Computed values

the reaction CHCHCCH(O)CH2CH2CC* + O* → CHCHCCH(O)CH2CHCC* + OH* on Rh(100) by optB88-vdW//rev-vdW-DF2 (remark: not checked against measurements) -> energy of reaction with all species adsorbed separately 0.53 eV
amorphous Si<sub>3</sub>N<sub>4</sub> with NH<sub>2</sub> and NH surface densities of 4.3 and 4.3 nm⁻², etch step (*N)SiF3 + HF(g) → *NH + SiF4(g) (HF breaking the last Si-N back bond; once the site has reacted with 2 HF), Si center with bond distances of 1.57, 1.58 and 1.59 Å to F and 1.68 Å to N before reaction, 1.68 Å bond cleaved, 1.16 nm² simulation cell by rev-vdW-DF2//r2SCAN+rVV10 (remark: not checked against measurements; its edge-sharing tetrahedra may be unusually reactive; one patch of a glass that a learned potential made; one site of one small amorphous model; the reference surface relaxed to a lower form; the surface is metastable, as it has a lower form) -> reaction energy ΔE<sub>r</sub> (free reactants → free products) -0.80 eV, E(adsorbed products) − E(separated reactants) -1.09 eV, energy required to desorb the volatile reaction product 0.29 eV
a-Y<sub>2</sub>O<sub>3</sub>, one H2 molecule, lowest-energy site in one cell, centered 2.44 Å from the nearest atom of the pristine glass, shortest contact H–O 2.10 Å by rev-vdW-DF2 on r2SCAN+rVV10 geometries (remark: not checked against measurements; a learned potential made the glass; for the intact gas, which may also react with the glass) -> E(host + dissolved gas) − E(host) − E(free gas) 0.00 eV
In–O bond cleavage in the indium silicate cluster model In(OH)<sub>2</sub>(H<sub>2</sub>O)–OSi(OH)<sub>3</sub> by HF with H<sub>3</sub>O⁺ in aqueous solution, explicit solvation by 3 extra waters, 1 molar etchant in preassociated form, bond from metal to entering group formed first by ωB97M-V/C-PCM//B3LYP-D4 (remark: this method missed its lab check; includes the metal's uptake of water; the metal may hold too few waters; forms with a further bridge, which can be much lower, were left out) -> relative Gibbs energy of the pre-reactive complex (25 °C, separated reactants as zero) -103.1 kJ/mol, free energy of the In–F bond-forming transition state TS1 relative to the isolated reactants at 25 °C -89.8 kJ/mol, free energy of intermediate 1 (bond not yet cleaved, new ligand other than water bound to the metal) at 25 °C with respect to the separated reactants -124.4 kJ/mol, ΔG‡ of TS2 (2 H transfers) measured from the separated reactants at 25 °C -94.4 kJ/mol, Gibbs free energy of the second intermediate (bond intact, new non-water ligand on the metal) relative to the separated reactants at 25 °C -101.9 kJ/mol, TS3 free energy vs. free reactants (In-O bond rupture, 25 °C) -88.5 kJ/mol